Simulation summary

- dimerized Si(100)-(2×1) surface saturated with one H atom per dimer atom, reaction Si-H* + Mo(NMe2)4 → Si-NMe2* + MoH(NMe2)3 (Mo(NMe2)4 = tetrakis(dimethylamido)molybdenum), 1.18 nm² cell: r2SCAN+rVV10 (remark: this method missed its lab check on barriers; an electron probably moves on adsorption; from a constrained structure, not a true saddle) activation barrier (from the adsorbed state) 1.00 eV
- otherwise hydrogen-terminated Si(110) surface, reaction SiH2Cl2(g) → SiH2Cl* + Cl* (dissociative adsorption; SiH2Cl goes to the Ge atom and Cl to the Si atom) at two bonded surface atoms (bare Si and bare Ge), 1.25 nm² cell: RPBE//r2SCAN+rVV10 (remark: r2SCAN+rVV10 missed its lab check on barriers) activation barrier (from the adsorbed state) 0.27 eV, transition-state energy (relative to the separated reactants) 0.54 eV, reverse barrier 1.51 eV, overall barrier (largest rise from any state to a later one) 0.54 eV
- amorphous SiO2 with 4.1 OH/nm², reaction SiMe3(NHSiMe3) → hmds* + H* (by N-H scission, opening one of the surface's Si-O bonds; SiMe3(NHSiMe3) = hexamethyldisilazane), 1.45 nm² cell: HSE06-D3(BJ)//r2SCAN+rVV10 (remark: r2SCAN+rVV10 missed its lab check on barriers; one patch of a glass that a learned potential made; the adsorbed and transition states count from slightly different forms of the surface; the slab has a lower form) activation barrier (from the adsorbed state) 1.29 eV